Simulation summary

Rb4Te3Se in Pm, +3% biaxial strain in the (001) plane by HSE06 => d_max from Rb to its first coordination shell 4.505 Å, out-of-plane strain normal to (001) -2.153 %